ωB97M-V//ωB97X-D3(BJ) run on gas-phase dissociation Mo(CO)4(CNMe) → Mo(CO)3(CNMe) + CO, CNMe: methyl isocyanide (remark: not checked against measurements) finished: bond cleavage energy at 0 K = 1.50 eV
PBE0-D3(BJ)//ωB97X-D3(BJ) run on ScO(OH) → Sc(OH) + O (gas phase) (remark: not checked against measurements) finished: bond cleavage energy at 0 K = 6.61 eV
CCSD(T)//ωB97X-D3(BJ) run on gas-phase dissociation c-Si5H10 → H9Si5 (SMILES [SiH]1[SiH2][SiH2][SiH2][SiH2]1) + H, parent molecule: cyclopentasilane (remark: not checked against measurements) finished: bond cleavage energy at 0 K = 3.64 eV
B2GP-PLYP-D3(BJ)//ωB97X-D3(BJ) run on the gas-phase dissociation Mo(MeCp)(CO)2 → Mo(MeCp)(CO) + CO (remark: not checked against measurements; a ground state's spin is unsure; spin-contaminated) finished: bond cleavage energy at 0 K = 2.21 eV
B2GP-PLYP-D3(BJ)//ωB97X-D3(BJ) run on the gas-phase dissociation MoF4 → MoF3 + F (remark: not checked against measurements) finished: bond cleavage energy at 0 K = 4.51 eV
PBE0-D3(BJ)//ωB97X-D3(BJ) run on gas-phase dissociation AlMe(NMe3) → Al(NMe3) + CH3 (remark: not checked against measurements) finished: bond cleavage energy at 0 K = 2.81 eV
B2GP-PLYP-D3(BJ)//ωB97X-D3(BJ) run on GaH3(PH3)(g) dissociating to GaH3(g) and PH3(g) (remark: not checked against measurements) finished: bond cleavage energy at 0 K = 0.52 eV
B2GP-PLYP-D3(BJ)//ωB97X-D3(BJ) run on ReO3(NH2)(g) dissociating to ReO3(g) and NH2(g) (remark: not checked against measurements) finished: bond cleavage energy at 0 K = 4.11 eV
r²SCAN-D4//ωB97X-D3(BJ) run on CH3CF3 → CH3CF2 + F (gas phase), parent molecule: 1,1,1-trifluoroethane (remark: not checked against measurements) finished: bond cleavage energy at 0 K = 5.28 eV
PBE0-D3(BJ)//ωB97X-D3(BJ) run on gas-phase dissociation n-C5H12 → CH3CHCH2CH2CH3 + H, parent molecule: pentane (remark: not checked against measurements) finished: bond cleavage energy at 0 K = 3.99 eV
B2GP-PLYP-D3(BJ)//ωB97X-D3(BJ) run on gas-phase dissociation SnCl3(NEtMe) → SnCl2(NEtMe) + Cl (remark: not checked against measurements) finished: bond cleavage energy at 0 K = 3.22 eV
B2GP-PLYP-D3(BJ)//ωB97X-D3(BJ) run on gas-phase dissociation BMe3(AsH3) → BMe2(AsH3) + CH3 (remark: not checked against measurements) finished: bond cleavage energy at 0 K = 3.91 eV
ωB97M-V//ωB97X-D3(BJ) run on the gas-phase dissociation AlBr2I → AlBrI + Br (remark: not checked against measurements) finished: bond cleavage energy at 0 K = 4.13 eV
PBE0-D3(BJ)//ωB97X-D3(BJ) run on gas-phase dissociation AlMe2(SiH3) → AlMe2 + SiH3 (remark: not checked against measurements) finished: bond cleavage energy at 0 K = 2.92 eV
CCSD(T)//ωB97X-D3(BJ) run on gas-phase dissociation nPrCOOH → CH3CH2CH2CO + OH, parent molecule: butyric acid (remark: not checked against measurements) finished: bond cleavage energy at 0 K = 4.63 eV
ωB97M-V//ωB97X-D3(BJ) run on the gas-phase dissociation AlMe2(vinyl) → AlMe(vinyl) + CH3 (remark: not checked against measurements) finished: bond cleavage energy at 0 K = 3.66 eV
B2GP-PLYP-D3(BJ)//ωB97X-D3(BJ) run on unimolecular gas-phase decomposition of In(SiH3) to In + SiH3 (remark: not checked against measurements) finished: bond cleavage energy at 0 K = 2.07 eV
B2GP-PLYP-D3(BJ)//ωB97X-D3(BJ) run on ZnF(NH2)(g) dissociating to ZnF(g) and NH2(g) (remark: not checked against measurements) finished: bond cleavage energy at 0 K = 3.47 eV
B2GP-PLYP-D3(BJ)//ωB97X-D3(BJ) run on gas-phase dissociation SiH(OMe)2 → Si(OMe)2 + H (remark: not checked against measurements) finished: bond cleavage energy at 0 K = 1.70 eV
r²SCAN-D4//ωB97X-D3(BJ) run on gas-phase dissociation GaCl(NEt2) → GaCl + NEt2 (remark: not checked against measurements) finished: bond cleavage energy at 0 K = 0.83 eV
CCSD(T)//ωB97X-D3(BJ) run on reaction BiBr(g) → Bi(g) + Br(g) (remark: not checked against measurements) finished: bond cleavage energy at 0 K = 2.47 eV
r²SCAN-D4//ωB97X-D3(BJ) run on the gas-phase dissociation GeF4(PH3) → GeF3(PH3) + F (remark: not checked against measurements) finished: bond cleavage energy at 0 K = 4.97 eV
CCSD(T)//ωB97X-D3(BJ) run on ZrCl2Br → ZrCl2 + Br (gas phase) (remark: not checked against measurements) finished: bond cleavage energy at 0 K = 4.60 eV
CCSD(T)//ωB97X-D3(BJ) run on gas-phase dissociation SiMe3(SH) → SiMe3 + SH (remark: not checked against measurements) finished: bond cleavage energy at 0 K = 4.04 eV
PBE0-D3(BJ)//ωB97X-D3(BJ) run on gas-phase dissociation SnMe(SiH3) → Sn(SiH3) + CH3 (remark: not checked against measurements) finished: bond cleavage energy at 0 K = 2.23 eV
CCSD(T)//ωB97X-D3(BJ) run on the gas-phase dissociation SeH(NH2) → Se(NH2) + H (remark: not checked against measurements) finished: bond cleavage energy at 0 K = 2.84 eV
B2GP-PLYP-D3(BJ)//ωB97X-D3(BJ) run on gas-phase dissociation ZrF4(SMe2) → ZrF3(SMe2) + F (remark: not checked against measurements) finished: bond cleavage energy at 0 K = 6.74 eV
r²SCAN-D4//ωB97X-D3(BJ) run on SnF3Cl → SnF3 + Cl (gas phase) (remark: not checked against measurements) finished: bond cleavage energy at 0 K = 3.49 eV
B2GP-PLYP-D3(BJ)//ωB97X-D3(BJ) run on the gas-phase dissociation InMe(nPr) → InMe + nPr (remark: not checked against measurements) finished: bond cleavage energy at 0 K = 0.86 eV
ωB97M-V//ωB97X-D3(BJ) run on the gas-phase dissociation GaCl2(PH3) → GaCl(PH3) + Cl (remark: not checked against measurements) finished: bond cleavage energy at 0 K = 2.26 eV
CCSD(T)//ωB97X-D3(BJ) run on the gas-phase dissociation RhHCl → RhCl + H (remark: not checked against measurements) finished: bond cleavage energy at 0 K = 2.60 eV
B2GP-PLYP-D3(BJ)//ωB97X-D3(BJ) run on the gas-phase dissociation TaCl(NMe2) → Ta(NMe2) + Cl (remark: not checked against measurements; a ground state's spin is unsure; spin-contaminated) finished: bond cleavage energy at 0 K = 5.05 eV